Calculations on MoCoSr2O6 (C2/m, monoclinic) with r2SCAN+U yield a calculated energy gap of 1.89 eV. Calculations on Pb3As2O8 (P21/c, monoclinic) with hybrid DFT (HSE06) yield a calculated energy gap of 4.72 eV. Calculations on Cu4BaS4 (I4/m, tetragonal) with hybrid DFT (HSE06) yield a calculated energy gap of 0.00 eV. Calculations on SrHf4N6 (Cmcm) with DFT (r2SCAN) yield a calculated energy gap of 0.88 eV. Calculations on Ge2S (Cmcm, orthorhombic) with hybrid DFT (HSE06) yield a calculated energy gap of 0.40 eV. Calculations on In3SbSe2 (I4/mmm, tetragonal) with hybrid DFT (HSE06) yield a calculated energy gap of 0.00 eV. With DD-r2SCANH with spin-orbit coupling, we obtain for ZnHgCa2Te4 (I-42m, tetragonal) a calculated energy gap of 1.84 eV. Calculations on YCu5Sn (Pnma) with DFT-PBEsol yield a calculated energy gap of 0.00 eV. Calculations on KBaAsO4 (Pnma) with hybrid DFT (HSE06) yield a calculated energy gap of 6.02 eV. With evGW0, we obtain for Sn2K4Si3O12 (R-3c, rhombohedral) a calculated energy gap of 6.51 eV. With hybrid DFT (HSE06), we obtain for VBaTlO4 (Pnma, orthorhombic) a calculated energy gap of 4.63 eV. Calculations on ZrIn16Pb7O40 (Fmm2, orthorhombic) with hybrid DFT (HSE06) yield a calculated energy gap of 1.83 eV. Calculations on Mg3HgSe4 (P-43m) with G0W0 with spin-orbit coupling yield a calculated energy gap of 2.83 eV. Calculations on scrutinyite (PbO2) with hybrid DFT (HSE06) yield a calculated energy gap of 0.28 eV. Experiment gives PbO2 (β, P42/mnm) an optical gap of 1.7 eV. With hybrid DFT (HSE06), we obtain for Rb3SrNb4P8O32 (Cm, monoclinic) a calculated energy gap of 0.97 eV. With hybrid DFT (HSE06), we obtain for Ba3Si4P6 (P21/m, monoclinic) a calculated energy gap of 1.08 eV. With hybrid DFT (HSE06), we obtain for Ta2Mn2Mg2O9 (P-3c1, trigonal) a calculated energy gap of 4.20 eV. With hybrid DFT (HSE06), we obtain for BiMg2O6As (Cmcm, orthorhombic) a calculated energy gap of 4.87 eV. With DD-RSH-CAM, we obtain for ZnTm2BaO5 (Pnma, orthorhombic) (remark: 4f levels left out) a calculated energy gap of 6.07 eV. With DFT (r2SCAN), we obtain for PbSc3 (I4/mmm, tetragonal) a calculated energy gap of 0.00 eV. With hybrid DFT (HSE06), we obtain for chalcostibite-type CuSbSe2 a calculated energy gap of 1.22 eV. Experimentally, it has a band gap of 1.09 eV (approximate value). With r2SCAN+rVV10, we obtain for In3AsSe6 (P21/m) (no spin) a calculated energy gap of 0.47 eV. Calculations on RbBS3 (P21/c, monoclinic) with hybrid DFT (HSE06) yield a calculated energy gap of 3.46 eV. Calculations on MgAl10O16 (R3m) with hybrid DFT (HSE06) yield a calculated energy gap of 6.62 eV.